Simulation summary

gas-phase reaction Zr(NMe2)3(dmp) → Zr(NMe2)3 + dmp, dmp: 3-dimethylaminopropyl
functional: a collision-limit estimate on PBE0-D3(BJ)
remark: not checked against measurements
log10 of an upper bound on the high-pressure rate constant in s⁻¹ (200 °C): -14.1
log10 of an upper bound on the high-pressure rate constant in s⁻¹ (300 °C): -7.9
log10 of an upper bound on the high-pressure rate constant in s⁻¹ (400 °C): -3.6

the gas-phase reaction ScCl → Sc + Cl
functional: a collision-limit estimate on ωB97M-V//PBE0-D3(BJ)
remark: not checked against measurements; spin-contaminated; a ground state's spin is unsure
log10 of an upper bound on the high-pressure rate constant in s⁻¹ (200 °C): -33.1
log10 of an upper bound on the high-pressure rate constant in s⁻¹ (300 °C): -24.6
log10 of an upper bound on the high-pressure rate constant in s⁻¹ (400 °C): -18.7

gas-phase reaction GaMe2(O2CH) → GaMe2 + O2CH
functional: a collision-limit estimate on ωB97M-V//PBE0-D3(BJ)
remark: not checked against measurements
log10 of an upper bound on the high-pressure rate constant in s⁻¹ (200 °C): -35.1
log10 of an upper bound on the high-pressure rate constant in s⁻¹ (300 °C): -25.5
log10 of an upper bound on the high-pressure rate constant in s⁻¹ (400 °C): -18.8

gas-phase reaction [BeF2]2 → 2 BeF2
functional: a collision-limit estimate on PBE0-D3(BJ)
remark: not checked against measurements
log10 of an upper bound on the high-pressure rate constant in s⁻¹ (200 °C): 0.5
log10 of an upper bound on the high-pressure rate constant in s⁻¹ (300 °C): 3.3
log10 of an upper bound on the high-pressure rate constant in s⁻¹ (400 °C): 5.3

the gas-phase reaction LaCl2(NH2) → LaCl2 + NH2
functional: a collision-limit estimate on r2SCAN-D4//PBE0-D3(BJ)
remark: not checked against measurements
log10 of an upper bound on the high-pressure rate constant in s⁻¹ (200 °C): -26.4
log10 of an upper bound on the high-pressure rate constant in s⁻¹ (300 °C): -18.8
log10 of an upper bound on the high-pressure rate constant in s⁻¹ (400 °C): -13.4

gas-phase reaction [Cu(NEt2)]2 → 2 Cu(NEt2)
functional: a collision-limit estimate on ωB97M(2)//PBE0-D3(BJ)
remark: not checked against measurements
log10 of an upper bound on the high-pressure rate constant in s⁻¹ (200 °C): -10.3
log10 of an upper bound on the high-pressure rate constant in s⁻¹ (300 °C): -5.1
log10 of an upper bound on the high-pressure rate constant in s⁻¹ (400 °C): -1.4

gas-phase reaction ZnCl(SH) → ZnCl + SH
functional: a collision-limit estimate on ωB97M-V//PBE0-D3(BJ)
remark: not checked against measurements
log10 of an upper bound on the high-pressure rate constant in s⁻¹ (200 °C): -21.5
log10 of an upper bound on the high-pressure rate constant in s⁻¹ (300 °C): -14.8
log10 of an upper bound on the high-pressure rate constant in s⁻¹ (400 °C): -10.1

the gas-phase reaction GaH2(OMe) → GaH2 + OMe
functional: a collision-limit estimate on CCSD(T)//PBE0-D3(BJ)
remark: not checked against measurements
log10 of an upper bound on the high-pressure rate constant in s⁻¹ (200 °C): -26.4
log10 of an upper bound on the high-pressure rate constant in s⁻¹ (300 °C): -18.7
log10 of an upper bound on the high-pressure rate constant in s⁻¹ (400 °C): -13.3

gas-phase reaction Cd(OtBu)2 → Cd(OtBu) + OtBu
functional: a collision-limit estimate on ωB97M-V//PBE0-D3(BJ)
remark: not checked against measurements
log10 of an upper bound on the high-pressure rate constant in s⁻¹ (200 °C): -12.9
log10 of an upper bound on the high-pressure rate constant in s⁻¹ (300 °C): -7.2
log10 of an upper bound on the high-pressure rate constant in s⁻¹ (400 °C): -3.1

gas-phase reaction GaMe2(OMe) → GaMe2 + OMe
functional: a collision-limit estimate on CCSD(T)//PBE0-D3(BJ)
remark: not checked against measurements
log10 of an upper bound on the high-pressure rate constant in s⁻¹ (200 °C): -26.5
log10 of an upper bound on the high-pressure rate constant in s⁻¹ (300 °C): -18.6
log10 of an upper bound on the high-pressure rate constant in s⁻¹ (400 °C): -13.1

gas-phase reaction TiCp2H2 → TiCp2H + H
functional: a collision-limit estimate on PBE0-D3(BJ)
remark: not checked against measurements
log10 of an upper bound on the high-pressure rate constant in s⁻¹ (200 °C): -6.5
log10 of an upper bound on the high-pressure rate constant in s⁻¹ (300 °C): -2.5
log10 of an upper bound on the high-pressure rate constant in s⁻¹ (400 °C): 0.3

gas-phase reaction SnMe3Ph → SnMe3 + Ph
functional: a collision-limit estimate on CCSD(T)//PBE0-D3(BJ)
remark: not checked against measurements
log10 of an upper bound on the high-pressure rate constant in s⁻¹ (200 °C): -18.5
log10 of an upper bound on the high-pressure rate constant in s⁻¹ (300 °C): -12.0
log10 of an upper bound on the high-pressure rate constant in s⁻¹ (400 °C): -7.4

gas-phase reaction POCl3 → POCl2 + Cl
functional: a collision-limit estimate on CCSD(T)//PBE0-D3(BJ)
remark: not checked against measurements
log10 of an upper bound on the high-pressure rate constant in s⁻¹ (200 °C): -21.3
log10 of an upper bound on the high-pressure rate constant in s⁻¹ (300 °C): -14.5
log10 of an upper bound on the high-pressure rate constant in s⁻¹ (400 °C): -9.7

the gas-phase reaction NCl3 → NCl2 + Cl
functional: a collision-limit estimate on CCSD(T)//PBE0-D3(BJ)
remark: not checked against measurements
log10 of an upper bound on the high-pressure rate constant in s⁻¹ (200 °C): 1.4
log10 of an upper bound on the high-pressure rate constant in s⁻¹ (300 °C): 4.1
log10 of an upper bound on the high-pressure rate constant in s⁻¹ (400 °C): 6.0

gas-phase reaction Sr(OAc)2 → Sr(OAc) + OAc
functional: a collision-limit estimate on ωB97M-V//PBE0-D3(BJ)
remark: not checked against measurements
log10 of an upper bound on the high-pressure rate constant in s⁻¹ (200 °C): -40.7
log10 of an upper bound on the high-pressure rate constant in s⁻¹ (300 °C): -30.2
log10 of an upper bound on the high-pressure rate constant in s⁻¹ (400 °C): -22.8

gas-phase reaction Ga(OMe)3 → Ga(OMe)2 + OMe
functional: a collision-limit estimate on ωB97M-V//PBE0-D3(BJ)
remark: not checked against measurements
log10 of an upper bound on the high-pressure rate constant in s⁻¹ (200 °C): -20.1
log10 of an upper bound on the high-pressure rate constant in s⁻¹ (300 °C): -13.3
log10 of an upper bound on the high-pressure rate constant in s⁻¹ (400 °C): -8.5

gas-phase reaction Ir(CO)3(NO) → Ir(CO)3 + NO
functional: a collision-limit estimate on r2SCAN-D4//PBE0-D3(BJ)
remark: not checked against measurements
log10 of an upper bound on the high-pressure rate constant in s⁻¹ (200 °C): -4.8
log10 of an upper bound on the high-pressure rate constant in s⁻¹ (300 °C): -0.6
log10 of an upper bound on the high-pressure rate constant in s⁻¹ (400 °C): 2.4

gas-phase reaction Pt(MeCp)Me3 → Pt(MeCp)Me2 + Me
functional: a collision-limit estimate on ωB97M-V//PBE0-D3(BJ)
remark: not checked against measurements
log10 of an upper bound on the high-pressure rate constant in s⁻¹ (200 °C): -4.8
log10 of an upper bound on the high-pressure rate constant in s⁻¹ (300 °C): -0.6
log10 of an upper bound on the high-pressure rate constant in s⁻¹ (400 °C): 2.3

the gas-phase reaction [InHMe2]2 → 2 InHMe2
functional: a collision-limit estimate on ωB97M(2)//PBE0-D3(BJ)
remark: not checked against measurements
log10 of an upper bound on the high-pressure rate constant in s⁻¹ (200 °C): 8.4
log10 of an upper bound on the high-pressure rate constant in s⁻¹ (300 °C): 10.4
log10 of an upper bound on the high-pressure rate constant in s⁻¹ (400 °C): 11.8

the gas-phase reaction Si(NH2)(OMe)3 → Si(OMe)3 + NH2
functional: a collision-limit estimate on PBE0-D3(BJ)
remark: not checked against measurements
log10 of an upper bound on the high-pressure rate constant in s⁻¹ (200 °C): -32.7
log10 of an upper bound on the high-pressure rate constant in s⁻¹ (300 °C): -23.9
log10 of an upper bound on the high-pressure rate constant in s⁻¹ (400 °C): -17.6

gas-phase reaction SnH3(NEtMe) → SnH2(NEtMe) + H
functional: a collision-limit estimate on ωB97M(2)//PBE0-D3(BJ)
remark: not checked against measurements
log10 of an upper bound on the high-pressure rate constant in s⁻¹ (200 °C): -16.5
log10 of an upper bound on the high-pressure rate constant in s⁻¹ (300 °C): -10.7
log10 of an upper bound on the high-pressure rate constant in s⁻¹ (400 °C): -6.6

gas-phase reaction TiCl3(OMe) → TiCl3 + OMe
functional: a collision-limit estimate on r2SCAN-D4//PBE0-D3(BJ)
remark: not checked against measurements
log10 of an upper bound on the high-pressure rate constant in s⁻¹ (200 °C): -25.6
log10 of an upper bound on the high-pressure rate constant in s⁻¹ (300 °C): -17.8
log10 of an upper bound on the high-pressure rate constant in s⁻¹ (400 °C): -12.4

the gas-phase reaction [Ga(NHtBu)3]2 → 2 Ga(NHtBu)3
functional: a collision-limit estimate on PBE0-D3(BJ)
remark: not checked against measurements
log10 of an upper bound on the high-pressure rate constant in s⁻¹ (200 °C): 3.8
log10 of an upper bound on the high-pressure rate constant in s⁻¹ (300 °C): 7.0
log10 of an upper bound on the high-pressure rate constant in s⁻¹ (400 °C): 9.2

gas-phase reaction SnH3(SiMe3) → SnH3 + SiMe3
functional: a collision-limit estimate on CCSD(T)//PBE0-D3(BJ)
remark: not checked against measurements
log10 of an upper bound on the high-pressure rate constant in s⁻¹ (200 °C): -13.5
log10 of an upper bound on the high-pressure rate constant in s⁻¹ (300 °C): -8.0
log10 of an upper bound on the high-pressure rate constant in s⁻¹ (400 °C): -4.1

gas-phase reaction Se(SMe)2 → Se(SMe) + SMe
functional: a collision-limit estimate on PBE0-D3(BJ)
remark: not checked against measurements
log10 of an upper bound on the high-pressure rate constant in s⁻¹ (200 °C): -4.0
log10 of an upper bound on the high-pressure rate constant in s⁻¹ (300 °C): 0.0
log10 of an upper bound on the high-pressure rate constant in s⁻¹ (400 °C): 2.8

gas-phase reaction IF5 → IF4 + F
functional: a collision-limit estimate on ωB97M(2)//PBE0-D3(BJ)
remark: not checked against measurements
log10 of an upper bound on the high-pressure rate constant in s⁻¹ (200 °C): -23.7
log10 of an upper bound on the high-pressure rate constant in s⁻¹ (300 °C): -16.4
log10 of an upper bound on the high-pressure rate constant in s⁻¹ (400 °C): -11.3

gas-phase reaction Cu(hfac) → Cu + hfac, hfac: hexafluoroacetylacetonato
functional: a collision-limit estimate on ωB97M-V//PBE0-D3(BJ)
remark: not checked against measurements
log10 of an upper bound on the high-pressure rate constant in s⁻¹ (200 °C): -22.9
log10 of an upper bound on the high-pressure rate constant in s⁻¹ (300 °C): -15.9
log10 of an upper bound on the high-pressure rate constant in s⁻¹ (400 °C): -10.9

gas-phase reaction RhCp(C4H6) → Rh(C4H6) + Cp, C4H6: butadiene
functional: a collision-limit estimate on ωB97M-V//PBE0-D3(BJ)
remark: not checked against measurements; unsure, as CCSD(T) disagrees
log10 of an upper bound on the high-pressure rate constant in s⁻¹ (200 °C): -25.3
log10 of an upper bound on the high-pressure rate constant in s⁻¹ (300 °C): -17.2
log10 of an upper bound on the high-pressure rate constant in s⁻¹ (400 °C): -11.5

gas-phase reaction BMe3(NH2Me) → BMe3 + MeNH2
functional: a collision-limit estimate on ωB97M-V//PBE0-D3(BJ)
remark: not checked against measurements
log10 of an upper bound on the high-pressure rate constant in s⁻¹ (200 °C): 11.5
log10 of an upper bound on the high-pressure rate constant in s⁻¹ (300 °C): 12.8

gas-phase reaction TaF4(NEt2) → TaF3(NEt2) + F
functional: a collision-limit estimate on r2SCAN-D4//PBE0-D3(BJ)
remark: not checked against measurements
log10 of an upper bound on the high-pressure rate constant in s⁻¹ (200 °C): -47.3
log10 of an upper bound on the high-pressure rate constant in s⁻¹ (300 °C): -35.9
log10 of an upper bound on the high-pressure rate constant in s⁻¹ (400 °C): -27.9

gas-phase reaction SiMeCl3 → SiCl3 + Me
functional: a collision-limit estimate on ωB97M(2)//PBE0-D3(BJ)
remark: not checked against measurements
log10 of an upper bound on the high-pressure rate constant in s⁻¹ (200 °C): -25.6
log10 of an upper bound on the high-pressure rate constant in s⁻¹ (300 °C): -17.9
log10 of an upper bound on the high-pressure rate constant in s⁻¹ (400 °C): -12.5

gas-phase reaction [ZnH2]2 → 2 ZnH2
functional: a collision-limit estimate on r2SCAN-D4//PBE0-D3(BJ)
remark: not checked against measurements
log10 of an upper bound on the high-pressure rate constant in s⁻¹ (200 °C): 8.9
log10 of an upper bound on the high-pressure rate constant in s⁻¹ (300 °C): 10.0
log10 of an upper bound on the high-pressure rate constant in s⁻¹ (400 °C): 10.7